Simulation summary

crystal & symmetry & case & experiment & method & remark & result \\
\hline
ScZrRuAg & P4mm & neutral v_Zr, 32-atom cell, from the pure elements & - & HSE06 hybrid DFT & doubtful: it includes the strain energy of another functional's geometry & formation energy E_f 1.80 eV \\
Mg3IrCu2 & P-3m1 & neutral v_Ir, 48-atom cell & - & DFT (PBEsol) & - & electronic DOS in a window of about ±0.4 eV centered on the Fermi energy 0.328 states/eV per atom \\
Ti4Co7Si6 & Im-3m & neutral Si vacancy, 34-atom cell, from the pure elements & - & r2SCAN meta-GGA & - & formation energy E_f 3.28 eV \\
ScHfRhZn & F-43m & Fe_Rh, 1 in 8 & - & HSE06 hybrid DFT & - & electronic DOS in a window of about ±0.4 eV centered on the Fermi energy 0.408 states/eV per atom \\
TbCuSb2 & P4/nmm & - & - & PBEsol+SOC & - & net spin moment 1.44 μB/atom \\
Hf6Zr2C3N5 & Cm & neutral v_N (site 1 of 5), 48-atom cell & - & r2SCAN meta-GGA & - & electronic DOS in a window of about ±0.4 eV centered on the Fermi energy 0.245 states/eV per atom \\
YCsSe2 & R-3m & - & - & PET-OMat-S+D3(BJ) (machine-learned potential) & - & V/N 31.7 Å³ per atom \\
Ir2PtNiAl4 & P4mm & - & - & DFT (PBEsol) & - & formation energy per atom -0.86 eV per atom \\
Bi2Ti4O11 & C2/m & - & Bi2Ti4O11 (monoclinic, C2/c): optical gap 3.24 eV (powder, UV-Vis diffuse reflectance) & DD-PBE0 & - & calculated maximum gap around the Fermi energy 3.501 eV; calculated HOMO-LUMO gap 3.501 eV \\
Ba2LaFeO6 & Fm-3m & Zr_La, 1 in 4 & - & r2SCAN meta-GGA & doubtful: two programs disagree under PBEsol & total magnetization of the cell 13 μ_B \\
Nb2TiSe6 & - & P_Se (next to 1 Nb and 2 Ti) in a sheet, 1 in 18 & - & r2SCAN meta-GGA & - & electronic DOS in a window of about ±0.4 eV centered on the Fermi energy 0.458 states/eV per atom \\
kesterite CZTSe & - & vanadium incorporated on the Cu sublattice (site 1 of 2), 1 in 8 & undoped Cu2ZnSnSe4 (I-4): band gap 1.0 eV (direct) & HSE06 hybrid DFT & doubtful: the moment doesn't fit the electron count, so bands are partly filled on this k-mesh & calculated maximum gap around the Fermi energy 0.682 eV; calculated HOMO-LUMO gap 0.000 eV; total magnetization of the cell 3.25 μ_B; largest local spin magnetic moment μ_spin 2.564 μ_B \\
Zr2Sn & P4/nmm & - & - & MACE-MPA-0 (machine-learned potential) & - & formation energy per atom -0.45 eV per atom \\
La3Pd5Si & C2/m & Ag_Pd (12-fold site), 1 in 20 & - & WC & doubtful: it includes the strain energy of another functional's geometry & substitution energy 0.98 eV \\
InMn2GaO6 & R3 & Cl substituting for O (3-fold site), 1 in 24 & - & N12 & doubtful: it includes the strain energy of another functional's geometry & substitution energy 3.26 eV \\
IrCuAl2 & Cmme & Cd_Al (12-fold site), 1 in 24 & - & HSE06 hybrid DFT & doubtful & substitution energy 1.63 eV \\